DFT (r2SCAN) run on rhombohedral Al3As5O12 (space group R3), (3-1-21) facet finished: surface energy = 0.33 J/m²